tetragonal NaCrN₂ (space group I4̄2d), neutral vacancy on the Na sublattice, 32 atoms/cell
functional: WC
density of electronic states g(E) within roughly 0.4 eV on either side of the Fermi level: 0.407 states/eV per atom
spin polarisation in the vicinity of the Fermi level: 24.80 %
total spin magnetic moment of the cell: 5.402 μ_B
largest atomic spin magnetic moment: 0.738 μ_B

Ba2TaSnO6 (space group Fm-3m)
functional: rSCAN
density of electronic states g(E) within roughly 0.4 eV on either side of the Fermi level: 0.169 states/eV per atom

ZrPt3Si4 (space group Pm), As substituting for Si (site 3 of 4), 1 in 16
functional: DFT (r2SCAN)
density of electronic states g(E) within roughly 0.4 eV on either side of the Fermi level: 0.432 states/eV per atom

monoclinic Ag₉In₂Sn (space group P2/m)
functional: LDA (VWN)
density of electronic states g(E) within roughly 0.4 eV on either side of the Fermi level: 0.292 states/eV per atom

TeS3 (space group Im-3m)
functional: DFT (LDA)
density of electronic states g(E) within roughly 0.4 eV on either side of the Fermi level: 0.576 states/eV per atom

ZrTa2Si6 (space group C222)
functional: DFT (PBEsol)
density of electronic states g(E) within roughly 0.4 eV on either side of the Fermi level: 0.241 states/eV per atom

tetragonal PtInAl (space group I4̄m2), neutral vacancy on the In sublattice, (001)-oriented, in-plane biaxial strain of +3.6%, supercell size 24 atoms
functional: DFT (PBEsol)
density of electronic states g(E) within roughly 0.4 eV on either side of the Fermi level: 0.418 states/eV per atom

HfTa4C5 (space group C2/m), neutral C vacancy (next to 6 Ta), 30-atom cell
functional: optB88-vdW
density of electronic states g(E) within roughly 0.4 eV on either side of the Fermi level: 0.295 states/eV per atom

rhombohedral SnSi₇Ge₇C (space group R3m)
functional: DFT (LDA)
density of electronic states g(E) within roughly 0.4 eV on either side of the Fermi level: 0.098 states/eV per atom
G_VRH: 54.57 GPa
Young's modulus E in the Hill approximation: 135.2 GPa
highest Γ-point phonon frequency of the simulation cell: 538.0 cm^-1
mixing energy relative to SnSi₇Ge₈ and SnSi₇C₈ in the I4̄m2 structure: 125.3 meV atom⁻¹
ν_VRH: 0.239

hexagonal TaMoSe₄ (space group P6̄m2)
functional: rVV10
density of electronic states g(E) within roughly 0.4 eV on either side of the Fermi level: 0.370 states/eV per atom

HfTaSe3Te (space group Pm), Y substituting for Hf (next to 6 Se), 25% Y
functional: DFT (r2SCAN)
remark: doubtful
density of electronic states g(E) within roughly 0.4 eV on either side of the Fermi level: 0.348 states/eV per atom

L12 PtAu3 (space group Pm-3m)
functional: DFT (PBEsol)
remark: doubtful
density of electronic states g(E) within roughly 0.4 eV on either side of the Fermi level: 0.450 states/eV per atom

trigonal NiCuAl (space group P3m1)
functional: vdW-DF-C09
density of electronic states g(E) within roughly 0.4 eV on either side of the Fermi level: 0.598 states/eV per atom

tetragonal TaCo₂Al (space group P4/mmm), Cu at the Co position, dopant: Cu, 25%
functional: LAK
density of electronic states g(E) within roughly 0.4 eV on either side of the Fermi level: 0.528 states/eV per atom
spin polarisation in the vicinity of the Fermi level: 12.56 %
total spin magnetic moment of the cell: 3.552 μ_B
largest atomic spin magnetic moment: 1.487 μ_B

TaWSe4 (space group P-6m2)
functional: DFT (LDA)
density of electronic states g(E) within roughly 0.4 eV on either side of the Fermi level: 0.368 states/eV per atom

NbWS₄, ultrathin sheet
functional: revPBE
density of electronic states g(E) within roughly 0.4 eV on either side of the Fermi level: 0.434 states/eV per atom

PdSe2 (space group Pa-3), Sb substituting for Se, 6.25% Sb
functional: DFT (PBEsol)
density of electronic states g(E) within roughly 0.4 eV on either side of the Fermi level: 0.549 states/eV per atom

orthorhombic ordered PdSi₀.₅Ge₀.₅ (space group Pmc2₁)
functional: WC
density of electronic states g(E) within roughly 0.4 eV on either side of the Fermi level: 0.271 states/eV per atom
mixing energy relative to PdGe and PdSi in the Pnma structure: 14.39 meV atom⁻¹

Ti2CoNiSi8 (space group Cmmm), Sc substituting for Ti, 1 in 4
functional: DFT (LDA)
density of electronic states g(E) within roughly 0.4 eV on either side of the Fermi level: 0.390 states/eV per atom

hexagonal CoTe (cobalt(II) telluride) (space group P6₃/mmc)
functional: DFT (r2SCAN)
remark: doubtful: the average over energy may be far from the value at the Fermi level itself, and can even change the other way
density of electronic states g(E) within roughly 0.4 eV on either side of the Fermi level: 0.765 states/eV per atom

cubic Zr₄CN₃ (space group Pm3̄m), Pb at the Zr position (next to 2 C and 4 N), dopant: Pb, 25%
functional: optB88-vdW
density of electronic states g(E) within roughly 0.4 eV on either side of the Fermi level: 0.317 states/eV per atom

orthorhombic HfTa₂NbC₄ (space group Cmmm), Zr at the Ta position, dopant: Zr, 25%
functional: BLYP
density of electronic states g(E) within roughly 0.4 eV on either side of the Fermi level: 0.308 states/eV per atom

trigonal WTiMoS₆ (space group P3m1), As at the S position (site 5 of 6), dopant: As, 16.7%
functional: rev-vdW-DF2
density of electronic states g(E) within roughly 0.4 eV on either side of the Fermi level: 0.504 states/eV per atom

Nb6AlAu (space group Pm-3)
functional: DFT (LDA)
remark: doubtful
density of electronic states g(E) within roughly 0.4 eV on either side of the Fermi level: 1.273 states/eV per atom